Calculated properties

r2SCAN meta-GGA predicts that rock-salt hafnium nitride (Fm-3m) (under uniaxial strain of +1.2% in the [111] direction) has a DOS near E_F (about ±0.2 eV) of 0.297 states/eV per atom, an average Fermi velocity of 11.02 10⁵ m/s, an elastic strain energy of 1.776 meV atom⁻¹ and a uniaxial normal stress (compression negative) of 4.064 GPa.
r2SCAN meta-GGA gives CuLaY (Cmcm) a DOS near E_F (about ±0.2 eV) of 1.324 states/eV per atom.
DFT (PBEsol) gives RhNiMg4 (Cmmm) (under biaxial strain of -3% in the (010) plane, other dimensions fixed) a DOS near E_F (about ±0.2 eV) of 0.373 states/eV per atom.
r2SCAN meta-GGA predicts that Y3Ni2Au (P4/mmm) has a DOS near E_F (about ±0.2 eV) of 0.695 states/eV per atom.
r2SCAN+SOC predicts that NbTa2AsP2 (Amm2) has a DOS near E_F (about ±0.2 eV) of 0.153 states/eV per atom.
HSE06 hybrid DFT gives MoRuV6 (P4/mmm) a DOS near E_F (about ±0.2 eV) of 0.805 states/eV per atom.
r2SCAN meta-GGA predicts that Ga2Au5Ag (I4/mmm) (remark: doubtful) has a DOS near E_F (about ±0.2 eV) of 0.245 states/eV per atom.
HSE06 hybrid DFT gives hcp Au (P63/mmc) a DOS near E_F (about ±0.2 eV) of 0.262 states/eV per atom and an average Fermi velocity of 14.27 10⁵ m/s.
MS1 gives Zn2PSe4 (I-42m) a DOS near E_F (about ±0.2 eV) of 0.424 states/eV per atom.
TM gives Ba2Ag2Al (Immm) a DOS near E_F (about ±0.2 eV) of 0.688 states/eV per atom.
optB88-vdW predicts that FeVF6 (R-3) ((0001) biaxial strain, ε = +2%) has a DOS near E_F (about ±0.2 eV) of 0.581 states/eV per atom, a spin polarization near the Fermi level of -100 % and a maximum site-projected spin moment of 3.852 μ_B.
HISS predicts that Nb2Ru4Mo3 (P-3m1) has a DOS near E_F (about ±0.2 eV) of 0.557 states/eV per atom.
HSE06+D3(BJ) gives BiSbAs2 (R3m) ([1-100] axis strained by +1%, remaining dimensions unchanged) a DOS near E_F (about ±0.2 eV) of 0.121 states/eV per atom, an elastic strain energy of 0.807 meV atom⁻¹ and a uniaxial normal stress (compression negative) of 0.975 GPa.
optB88-vdW predicts that GaInPd2 (P4/mmm) has a DOS near E_F (about ±0.2 eV) of 0.357 states/eV per atom and an average Fermi velocity of 7.990 10⁵ m/s.
HSE06 hybrid DFT gives Pt2Sc3Mg (P4/mmm) a DOS near E_F (about ±0.2 eV) of 0.391 states/eV per atom, a Voigt–Reuss–Hill shear modulus of 50.84 GPa, a modulus of elasticity (Hill average) of 128.4 GPa, a C11 of 184.1 GPa, a C12 of 78.41 GPa and a C13 of 58.76 GPa.
DFT (PBEsol) predicts that AlMn2Mo (Fm-3m) ((001) biaxial strain, ε = -1.5%) has a DOS near E_F (about ±0.2 eV) of 0.798 states/eV per atom, an average Fermi velocity of 2.478 10⁵ m/s, a spin polarization near the Fermi level of -65.13 %, a maximum site-projected spin moment of 0.623 μ_B, an elastic strain energy of 7.016 meV atom⁻¹ and a direction-averaged in-plane stress σ_ip (positive for tension) of -6.028 GPa.
v2-sregTM gives Ni3MnS4 (P-43m) (under biaxial strain of -2.25% in the (110) plane, other dimensions fixed) a DOS near E_F (about ±0.2 eV) of 0.585 states/eV per atom.
HSE06 hybrid DFT gives NiPd2Ta (P4/mmm) ((001) biaxial strain, ε = -2.4%) a DOS near E_F (about ±0.2 eV) of 0.542 states/eV per atom, a spin polarization near the Fermi level of 77.96 %, a maximum site-projected spin moment of 0.431 μ_B, an elastic strain energy of 18.23 meV atom⁻¹ and a direction-averaged in-plane stress σ_ip (positive for tension) of -9.051 GPa.
HISS predicts that SrAg2Ga (R-3m) has a DOS near E_F (about ±0.2 eV) of 0.392 states/eV per atom, an average Fermi velocity of 8.176 10⁵ m/s, a Voigt–Reuss–Hill shear modulus of 21.76 GPa, a modulus of elasticity (Hill average) of 55.75 GPa, a VRH Poisson's ratio of 0.281 and a speed of sound (longitudinal, polycrystalline) of 3.400 km s⁻¹.
DFT (PBEsol) predicts that YLaNi4Ga2 (P-6m2) has a DOS near E_F (about ±0.2 eV) of 0.616 states/eV per atom, a Voigt–Reuss–Hill shear modulus of 38.40 GPa, a modulus of elasticity (Hill average) of 101.5 GPa, a C11 of 191.8 GPa, a C12 of 86.63 GPa and a C13 of 56.89 GPa.
DFT (PBEsol) predicts that AgZr2Sc2 (I4/mmm) has a DOS near E_F (about ±0.2 eV) of 1.267 states/eV per atom, a Voigt–Reuss–Hill shear modulus of 35.26 GPa, a modulus of elasticity (Hill average) of 92.96 GPa, a C11 of 143.9 GPa, a C12 of 40.83 GPa and a C13 of 72.30 GPa.
HSE06 hybrid DFT predicts that SnMoTi6 (Pm-3) has a DOS near E_F (about ±0.2 eV) of 1.044 states/eV per atom.
AM05 predicts that Si3C (Pmn21) (-0.5% biaxial strain in the (100) plane) has a DOS near E_F (about ±0.2 eV) of 0.119 states/eV per atom, an elastic strain energy of 0.608 meV atom⁻¹ and a direction-averaged in-plane stress σ_ip (positive for tension) of -1.432 GPa.
r2SCAN+D3(BJ) predicts that CrB-type VB (Cmcm) has a DOS near E_F (about ±0.2 eV) of 0.284 states/eV per atom and an average Fermi velocity of 4.218 10⁵ m/s.
HSE06 hybrid DFT predicts that δ′-dititanium nitride ((001) biaxial strain, ε = +1%) has a DOS near E_F (about ±0.2 eV) of 0.281 states/eV per atom, an elastic strain energy of 3.870 meV atom⁻¹ and a direction-averaged in-plane stress σ_ip (positive for tension) of 4.882 GPa.
LDA+SOC predicts that PbCdRhIr (F-43m) has a DOS near E_F (about ±0.2 eV) of 0.668 states/eV per atom, an average Fermi velocity of 3.664 10⁵ m/s, a C11 of 167.6 GPa, a C12 of 186.8 GPa and a C44 of 68.69 GPa.
LAK predicts that Ti2Hf2As (P-3m1) (remark: doubtful: the average over energy may be far from the value at the Fermi level itself, and can even change the other way) has a DOS near E_F (about ±0.2 eV) of 0.676 states/eV per atom.
HSE06 hybrid DFT gives In3AuNi4 (P4/mmm) a DOS near E_F (about ±0.2 eV) of 0.349 states/eV per atom.
DFT-LDA gives Al5CuNi2 (Pm) a DOS near E_F (about ±0.2 eV) of 0.360 states/eV per atom.
vdW-DF-cx predicts that Sc2CS (P6_3/mmc) has a DOS near E_F (about ±0.2 eV) of 0.072 states/eV per atom.
r2SCAN meta-GGA gives Zr3HfC (Pm-3m) (lattice fixed to that of HfZr3O) a DOS near E_F (about ±0.2 eV) of 1.038 states/eV per atom.
HSE06 hybrid DFT predicts that NiFeHf4 (P4/mmm) (lattice fixed to that of Ti4FeNi) has a DOS near E_F (about ±0.2 eV) of 0.531 states/eV per atom.